Computed values

Crystal & Space group & Theory & Result \\
\hline
BaPd(SO$_4$)$_2$ & C2/m & r²SCAN & stiffness coefficient c$_{44}$ 24.1 GPa; stiffness coefficient c$_{55}$ 14.9 GPa; stiffness coefficient c$_{66}$ 8.9 GPa; stiffness coefficient c$_{15}$ 3.5 GPa; stiffness coefficient c$_{25}$ -10.5 GPa; stiffness coefficient c$_{35}$ -11.3 GPa \\
BaRu2Al9 & P6/mmm & r²SCAN & 5p orbital population per Ba atom (occupied states) 5.9; occupied Ba 5p band center relative to the Fermi level -13.73 eV; 4d orbital population per Ru atom (occupied states) 7.8; occupied Ru 4d band center relative to the Fermi level -2.73 eV; 3p orbital population per Al atom (occupied states) 2.1; occupied Al 3p band center relative to the Fermi level -3.11 eV \\
BaS2 & I4/mcm & r²SCAN+rVV10 & smallest sulfur–sulfur separation d$_{min}$ 2.11 angstrom; shortest Ba–S distance 3.25 angstrom \\
Y$_4$Mg$_3$Ag & P4/mmm & r²SCAN & average Bader volume per Y atom 22.1 Å³; average Bader volume per Mg atom 30.2 Å³; average Bader volume per Ag atom 34.5 Å³ \\
LaSc$_4$Ga$_5$ & P4/mmm & r²SCAN & bulk modulus 77 GPa \\
Sr$_5$Cr$_3$O$_{12}$Cl & P6$_3$ & r²SCAN+U & opposite-spin valence band edge below the VBM 2.30 eV; spin splitting between the conduction band edges 0.89 eV \\
CuZnF$_4$ & C2/c & r²SCAN & volume 11.4 Å3/atom \\
rhenium(VII) fluoride (ReF$_7$) & P$\bar{1}$ & r²SCAN + spin-orbit coupling & valence-band spin splitting 0.00 meV; VB spin-splitting coefficient α 0.00 eV Å; CB spin splitting 0.00 meV; spin-splitting parameter α of the conduction band 0.00 eV Å \\
BaSrZnAs$_2$ & Cmc2$_1$ & r²SCAN+rVV10 & absolute value of eQV_zz/h at the strontium nucleus 26.6 MHz; max. NQR freq. (Sr) 4.43 MHz; EFG tensor eigenvalue V$_{zz}$ for Zn -2.69 ×10²¹ V/m²; EFG asymmetry (Zn) 0.54; absolute value of eQV_zz/h at the zinc nucleus 7.94 MHz; max. NQR freq. (Zn) 2.27 MHz \\
Ni5SnAs & P4/mmm & r²SCAN & ⟨q$_{Bader}$⟩(Ni) -0.05 e; ⟨q$_{Bader}$⟩(Sn) 0.52 e; ⟨q$_{Bader}$⟩(As) -0.26 e \\
Y2Au3GaAl4 & P-4m2 & r²SCAN & orbital-resolved DOS at E$_F$ for Y 4d (eV⁻¹ per Y atom) 0.66; orbital-resolved DOS at E$_F$ for Au 5d (eV⁻¹ per Au atom) 0.073; orbital-resolved DOS at E$_F$ for Ga 4s (eV⁻¹ per Ga atom) 0.040; orbital-resolved DOS at E$_F$ for Ga 4p (eV⁻¹ per Ga atom) 0.22; orbital-resolved DOS at E$_F$ for Al 3p (eV⁻¹ per Al atom) 0.25 \\
TiCoNiGe & F-43m & r²SCAN & ε′(633 nm) 8.4; ε″(633 nm) 12 \\
NaCmCl$_4$ & P$\bar{1}$ & r²SCAN+rVV10 & m$_h$ at 8° to the (001) plane normal 2.1 m_e; m$_h$* (2° from b) 6.6 m_e; hole eff. mass (9° from bc-plane normal) 20 m_e \\
Na$_3$LuSi$_2$O$_7$ & P6$_3$/m & r²SCAN & electron effective mass m* 0.52 m_e \\
K$_2$Zn$_3$(SeO$_3$)$_4$ & C2/c & r²SCAN & effective mass of electrons at an angle of 13° to [10$\bar{1}$] 3.3 m_e; effective mass of electrons at an angle of 24° to [101] 11 m_e; electron effective mass along [010] 17 m_e \\
YPd9Al2 & P4/mmm & r²SCAN & imaginary part of the interband dielectric function at 0.5 eV 59; imaginary part of the interband dielectric function at 0.75 eV 44; imaginary part of the interband dielectric function at 1 eV 36; imaginary part of the interband dielectric function at 1.25 eV 24; imaginary part of the interband dielectric function at 1.5 eV 24; imaginary part of the interband dielectric function at 2 eV 23 \\
HfZr$_2$IrAg$_2$Al$_3$ & Amm2 & r²SCAN & N(E$_F$) with SOC 0.65 per eV per atom \\
Ca5Cd3 & P4/mmm & r²SCAN & D(E$_F$) 0.76 per eV per atom \\
K$_3$Na$_2$I$_3$Br$_2$ & I4/mmm & r²SCAN & band gap E$_g$ neglecting spin-orbit coupling (r2SCAN) 4.07 eV \\
C12H6Li2O4 & P21/c & r²SCAN+rVV10 & formation energy -0.56 eV per atom \\
U$_2$AsN$_2$ & P$\bar{3}$m1 & r²SCAN & saturation magnetisation μ_0M_s 0.40 T; spin polarization at E$_F$ 100 % \\
SnIrTe$_4$ & C2/m & r²SCAN+rVV10 & N(E$_F$) with SOC 0.36 per eV per atom \\
NaMn5Se8 & Cm & r²SCAN & shortest Mn–Se distance 2.50 angstrom; shortest Na–Se distance 3.22 angstrom \\
Ca$_5$Sn$_3$O & I4/mcm & r²SCAN & N(E$_F$) with SOC 0.44 per eV per atom \\